formula; symmetry; case; theory; remark; result
SiHMe3 adsorbed on bare monoclinic ZrO2(-111); -; undissociated, 0.75 molecules/nm²; r²SCAN+rVV10; at best metastable, as a reacted form is lower in r2SCAN+rVV10; "net Bader charge on the adsorbate 0.04 e; vacuum level shift on adsorption -0.59 eV"
TiN(001)/amorphous Ta2O5/TiN(001) structure with its oxygen content raised by 5.2 atoms per nm²; -; interface ID: 2; r2SCAN meta-GGA; "one small model of the interface; the same calculation in HSE06 failed its lab check on electron barriers"; hole barrier from the Fermi level to the oxide's VBM 2.07 eV
cobalt silicide CoSi2; Fm-3m, #225; magnesium-for-silicon substitution; PBEsol on r²SCAN geometries; not checked against measurements; solution energy (against bulk Mg and bulk Si) 1.69 eV
α-quartz SiO2; -; gold interstitial defect, overall spin moment 1 μB when the defect charge is +2, 0 μB when it is +1; r2SCAN meta-GGA; "one charge would lose its carrier to a band; from an extrapolated curve; such values missed their lab check"; "relaxation energy (charge +2, from the geometry of charge +1) 0.85 eV; Huang Rhys factor (charge +2, from the geometry of charge +1) 22"
InGaZnO4 (amorphous); -; "Ga atom (bonded to 4 O; 3.12 Å from the defect) at an O vacancy holding two H (charge 0; as two H on metals; the missing O was bonded to 1 In, 1 Ga and 1 Zn; nearest metals Ga at 1.9 Å, Zn at 2.3 Å, In at 2.5 Å, Ga at 2.8 Å and Ga at 3.1 Å)"; r2SCAN meta-GGA; "such values missed their lab check; a learned potential made the glass; includes a lasting rearrangement of the glass"; "quadrupole coupling C_Q of ⁷¹Ga 16.8 MHz; field-gradient asymmetry η 0.57"
lutetium palladium silicide LuPd2Si2; I4/mmm, #139; single-crystalline, specularity parameter p = 0, average over crystal orientations; RPBE + a Boltzmann size-effect model; "not checked against measurements; its bulk resistivity comes from a calculation that missed its lab check"; "thin-film resistivity at 295 K (5 nm thick) 32.1 μΩ cm; thin-film resistivity at 295 K (10 nm thick) 25.7 μΩ cm; thin-film resistivity at 295 K (20 nm thick) 22.4 μΩ cm; thin-film resistivity at 295 K (50 nm thick) 20.5 μΩ cm"
hydroxylated alpha-Al2O3 (0001) surface with 15.3 bridging OH groups per square nanometre; -; reaction O-H* + SiMe3Cl → O-SiMe3* + HCl (first ligand exchange), slab model with a 1.37 nm² lateral cell; ωB97M-V//r²SCAN+rVV10; not checked against measurements; "adsorption energy before reaction (negative if bound) -0.55 eV; reaction energy (from the separated reactants to the separated products) 0.20 eV; reaction energy (from the separated reactants to the separated products, at the best site found) 0.03 eV"
the gas-phase dissociation Ni(CO)2(NCMe) → Ni(CO)(NCMe) + CO; -; NCMe: acetonitrile; r²SCAN-D4//ωB97X-D3(BJ); not checked against measurements; bond dissociation energy at 0 K 1.60 eV
Ta(NH2)I4* → Ta(NH2)I3* + I* on the N-terminated ε-TaN(10-11) surface; -; -; harmonic transition-state theory on r²SCAN+rVV10//rev-vdW-DF2; "the same calculation in rev-vdW-DF2 missed its lab check on barriers; the barrier may be far too high, as the path may not begin at the reactant's lowest pose"; "log10 of the forward rate constant in s⁻¹ (200 °C) 4.9; log10 of the forward rate constant in s⁻¹ (300 °C) 6.2; log10 of the forward rate constant in s⁻¹ (400 °C) 7.1; log10 of the backward rate constant in s⁻¹ (300 °C, per site at unit coverages) -5.9"
C; Fd-3m, #227; boron interstitial migration, path: the lowest for long-range travel, charge -1; HSE06 hybrid DFT; -; migration barrier 4.06 eV
Ca(H2O)8²⁺ + Cl⁻ = CaCl(H2O)6⁺ + 2 H2O (aqueous); -; -; ωB97M-V/SMD//B3LYP-D4 with 12 explicit outer waters; "this method missed its lab check; the method's mean absolute error on like measurements is 1.8 log units"; "log10 of the binding constant at 25 °C -1.3; standard Gibbs energy of reaction at 25 °C 7.5 kJ/mol"
gas-phase dissociation MoCl4(NEtMe) → MoCl3(NEtMe) + Cl; -; -; ωB97M-V//ωB97X-D3(BJ); not checked against measurements; bond dissociation energy at 0 K 2.21 eV
GaF3(01-12) surface at a six-coordinate site; -; reaction Ga* + 3 F* + SiCl4(g) → Ga vacancy + GaF2Cl(g) + SiFCl3(g) at a top Ga atom (originally bonded to 6 F), periodic surface cell, 2.01 nm² in area; rev-vdW-DF2//r²SCAN+rVV10; r2SCAN+rVV10 missed its lab check on which materials etch; overall reaction energy per atom removed 2.74 eV
the gas-phase dissociative electron attachment e⁻ + LiI → Li⁻ + I; -; -; r²SCAN-D4//ωB97X-D3(BJ); not checked against measurements; thermochemical threshold energy at 0 K 3.03 eV
3C-SiC; F-43m; Ca migration by the interstitial mechanism, path: the lowest for long-range travel, charge +2; HSE06 hybrid DFT; not checked against measurements; migration barrier 1.53 eV
unsupported w-ZnO(11-20) film (P6_3mc, 10 cation layers); -; NH3 adsorbed on both faces, 1 per 29 Å² on each; r²SCAN+rVV10; not checked against measurements; "mean cation Bader charge in cation layer 1 (counted from the surface, mean of both faces) 1.22 e; mean cation Bader charge in cation layer 2 (counted from the surface, mean of both faces) 1.26 e; mean cation Bader charge in cation layer 3 (counted from the surface, mean of both faces) 1.26 e; mean cation Bader charge in cation layer 4 (counted from the surface, mean of both faces) 1.27 e; mean cation Bader charge in cation layer 5 (counted from the surface, mean of both faces) 1.27 e"
tungsten silicide WSi2; I4/mmm, #139; vacancy-mediated migration of nickel, on the W sublattice, in a pair with one W vacancy; r2SCAN meta-GGA; "not checked against measurements; may not be converged with the cell's size"; solute-vacancy binding energy (positive if they attract) 0.29 eV
Zr-substituted rutile TiO2 (3 Zr_Ti per 8-f.u. cell); -; single stress-free SQS cell, Cm; HSE06 on r²SCAN+rVV10 geometries; not checked against measurements; calculated band gap 3.79 eV
one Pd atom on free-standing pristine monolayer 1H-MoS2, at 4% biaxial tension; -; where it lands, in a periodic sheet of 81 atoms; r²SCAN+rVV10; -; "highest filled level relative to the vacuum (on the atom's side) -5.65 eV; lowest empty level relative to the vacuum (on the atom's side) -4.84 eV"
Cu(P(CH3)3)Cp adsorbed on Cu(111); -; -; r²SCAN+rVV10//rev-vdW-DF2; the same calculation in rev-vdW-DF2 missed its lab check on binding energies; "harmonic free energy of adsorption at 10 Pa (200 °C) -0.18 eV; harmonic free energy of adsorption at 10 Pa (300 °C) 0.09 eV; harmonic free energy of adsorption at 10 Pa (400 °C) 0.36 eV"
(110)-oriented rutile SnO2 with a bare surface; -; reaction Sn(acac)2* + Hacac(g) → Sn(acac)3* + H* (on O) at a top Sn atom (originally bonded to 5 O), periodic surface cell, 1.29 nm² in area; r²SCAN+rVV10; "not checked against measurements; a state may be metastable; crowded by its periodic images; sensitive to the slab's thickness"; reaction energy of the ligand's uptake -0.57 eV
wurtzite InN; -; oxygen-for-nitrogen substitution, [defect] = 1×10²⁰ cm⁻³, q = +1, ignoring scattering from mobile carriers; r²SCAN + T-matrix and Boltzmann transport; this method missed its lab check on dopants that give free carriers; "mean phonon-defect scattering rate from the mass change alone (0.5 THz) 6e-06 ns⁻¹; mean phonon-defect scattering rate from the mass change alone (1 THz) 9.3e-05 ns⁻¹; mean phonon-defect scattering rate from the mass change alone (1.5 THz) 0.00046 ns⁻¹; mean phonon-defect scattering rate from the mass change alone (2 THz) 0.0015 ns⁻¹; mean phonon-defect scattering rate from the mass change alone (3 THz) 0.0099 ns⁻¹; mean phonon-defect scattering rate from the mass change alone (4 THz) 0.0068 ns⁻¹"
gaseous Si(NMe2)3(NEtMe); -; name: tris(dimethylamino)(ethylmethylamino)silane; ωB97M-V without VV10//ωB97X-D3(BJ); not checked against measurements; mean static electronic polarizability 25.2 Å³
tetragonal (P42/nmc) Hf0.5Zr0.5O2:Y with Y at a cation-site fraction of 6.25% and compensating V_O at an O-site fraction of 1.56%; -; on a (111) polar-phase template at +1% epitaxial strain, in its own energetically favored orientation, one Hf15Zr15Y2O63 quasirandom configuration; HSE06 on r²SCAN+rVV10 geometries; "the same calculation in r2SCAN+rVV10 missed its lab check; the tetragonal cell is distorted, and is tetragonal only on average"; energy relative to the polar Pca21 film 17.5 meV per formula unit